First-principles data

Formula, Space group, System, Functional, Remark, Polycrystalline transverse sound velocity [km/s], Θ_D (elastic) [K], observed
Mn5Ge, R32, -, GGA-PBEsol, not the ground state, 2.386, 363.1, -
CdAuKS2, P2/c, -, r²SCAN, -, 1.387, 155.8, -
InPd5Co4, P4/mmm, -, r²SCAN, -, 2.433, 335.9, -
AgSr2O2I, R-3m, -, GGA-PBEsol, -, 1.905, 220.0, -
PdY, Cmcm, -, r²SCAN, -, 1.966, 234.0, -
NiUP2, P4/nmm, -, GGA-PBEsol, -, 2.726, 365.1, -
InGaAl5As7, R3m, -, r²SCAN, -, 3.154, 363.6, -
Mn8CrVAl6, I4/mmm, -, GGA-PBEsol, doubtful, 3.987, 577.3, -
Cu2CdSnS2Se2, Amm2, -, PET-MAD-S 1.6 (machine-learned potential), -, 2.050, 241.6, -
Mg2NbZr3C2, P-3m1, "P3m1 ordered phase, 0% dissimilar pairs", MACE-MPA-0 (machine-learned potential), -, 2.202, 280.6, -
CaLaAlSn, Amm2, -, HSE, -, 2.641, 279.9, -
CoCaGe, C2/m, external pressure of 6 GPa, HSE, -, 2.887, 363.8, -
AlB2-type chromium diboride, -, -, HSE, -, 6.451, 1057, "Debye temperature 545 K (calorimetric, low-temperature specific heat)"
InPS, C2/m, -, r²SCAN+D3(BJ), -, 1.766, 200.1, -
Zn4SeSTe2, Ama2, -, PET-OMat-S (machine-learned potential), -, 2.184, 246.4, -
RhIrV3, Cmcm, -, PET-OMat-S (machine-learned potential), -, 2.551, 355.4, -